DFT results

* monoclinic HfO2(010) between TiN(001) electrodes with 3.7 more O per nm², N atom (bonded to 5 Ti at 2.03 to 2.22 Å; in the electrode's outer plane) in a stack: LAK ΔSCF on r²SCAN geometries (remark: atoms' shifts narrowly missed their lab check; one small model of the interface) N 1s binding energy relative to the Fermi level, calibrated to one measured line 396.43 eV, N 1s core-level shift relative to the mean binding energy inside the electrode -0.66 eV
* β-Si3N4 (0001) with surface densities of 6.0 nm⁻² for NH2 and 6.0 nm⁻² for NH, surface N atom (bonded to H and Si, and to Si of the adsorbate; donating an H bond to N; level with the adsorbate-free surface's top heavy atom) beside the adsorbed product of the step N-SiCl3* + NH3 → N-SiCl2(NH2)* + HCl (earlier: SiCl4 binds at N-H and loses Cl as HCl), at a coverage of 0.67/nm²: PBEsol ΔSCF on r²SCAN+rVV10 geometries (remark: its lab check passed, but had no case like this; the product may have lower forms) N 1s core-level binding energy (CLBE, from the surface's pre-adsorption vacuum level, aligned to one measured peak) 401.55 eV, N 1s CLS relative to the substrate component 0.99 eV
* clean α-Al2O3(0001) surface, N atom (bonded to 2 C and Zr) of intact adsorbed Zr(NEtMe)4, at a coverage of 0.73/nm²: PBEsol ΔSCF on r²SCAN+rVV10 geometries (remark: its lab check passed, but had no case like this) N 1s core-level binding energy (CLBE, from the surface's pre-adsorption vacuum level, aligned to one measured peak) 402.89 eV
* amorphous SiO2 bearing 4.1 OH groups per square nanometer, N atom (in a molecule with no bond to the surface; bonded to 2 C and Si) of intact adsorbed SiH(NMe2)3, at a coverage of 0.69/nm²: PBEsol ΔSCF on r²SCAN+rVV10 geometries (remark: its lab check passed, but had no case like this; one small patch, and a learned potential made the glass; the surface is metastable, as it has a lower form) N 1s core-level binding energy (CLBE, from the surface's pre-adsorption vacuum level, aligned to one measured peak) 404.10 eV
* bare CoSi2(111), ending in a Si-Co-Si trilayer, N atom (bonded to 2 H and N) of intact adsorbed N2H4, coverage 0.91 per nm²: PBEsol ΔSCF on r²SCAN+rVV10 geometries (remark: its lab check passed, but had no case like this) N 1s binding energy (referenced to the Fermi level, calibrated to one measured line) 399.81 eV
* clean (100)-oriented TiN surface, surface N atom (bonded to 5 Ti, and to Ru of the adsorbate; 0.1 Å below the adsorbate-free surface's top heavy atom) beside the adsorbed product of the step RuO4 → RuO3* + O*, at a coverage of 0.86/nm²: PBEsol ΔSCF on r²SCAN+rVV10 geometries (remark: its lab check passed, but had no case like this; may be in another magnetic state; the product may have lower forms) N 1s binding energy (referenced to the Fermi level, calibrated to one measured line) 397.42 eV, N 1s CLS relative to the substrate component -0.02 eV
* clean (10-10)-oriented GaN surface, N atom (in C6H18HfN3; bonded to 2 C and Hf, and to Ga of the surface; one of 2 alike) of the adsorbed product of the step Hf(NMe2)4 → Hf(NMe2)3* + NMe2*, at a coverage of 1.01/nm²: PBEsol ΔSCF on r²SCAN+rVV10 geometries (remark: its lab check passed, but had no case like this; the product may have lower forms) N 1s core-level binding energy (CLBE, from the surface's pre-adsorption vacuum level, aligned to one measured peak) 404.13 eV, N 1s CLS relative to the substrate component 2.05 eV
* bare m-ZrO2(-111) surface, N atom (bonded to 2 C, and to Zr of the surface) of intact adsorbed pyridine, at a coverage of 0.75/nm²: r²SCAN ΔSCF on r²SCAN+rVV10 geometries (remark: its lab check passed, but had no case like this) N 1s core-level binding energy (CLBE, from the surface's pre-adsorption vacuum level, aligned to one measured peak) 405.14 eV
* TiN(001)–amorphous Al2O3–TiN(001) junction with O added at an areal density of 5.2 nm⁻², mean line of the regular N atoms inside the electrode in a stack: r²SCAN ΔSCF (remark: one small model of the interface; the stack has a lower, rebuilt form) N 1s binding energy relative to the Fermi level, calibrated to one measured line 397.29 eV
* gaseous bis(1-dimethylamino-2-methyl-2-propoxo)nickel (Ni(dmamp)2), N atom (bonded to 3 C and Ni; one of 2 alike), free molecule: RPBE ΔSCF on r²SCAN+rVV10 geometries (remark: its lab check passed, but lacked some of these elements) N 1s XPS binding energy on the vacuum scale with single-line experimental calibration 405.36 eV, N 1s binding energy shift relative to N bonded to 3 H in gas-phase NH3 -0.16 eV
* amorphous HfO2 with 6.7 OH per nm², N atom (bonded to 2 N, and to Hf of the surface) of intact adsorbed benzotriazole, coverage 0.84 per nm²: PBEsol ΔSCF on r²SCAN+rVV10 geometries (remark: its lab check passed, but had no case like this; one small patch, and a learned potential made the glass; less sure, as electrons probably drifted into a level that the hole pulls down) N 1s core-level binding energy (CLBE, from the surface's pre-adsorption vacuum level, aligned to one measured peak) 405.58 eV
* AlN(0001) surface with three F atoms per four surface Al atoms: r²SCAN ΔSCF on r²SCAN+rVV10 geometries (remark: its lab check passed, but had no case like this; the slab has an unscreened polarization field) interior N 1s BE (depth ≈ 5 Å, vs. E_vac, one-point calibration to experiment) 403.33 eV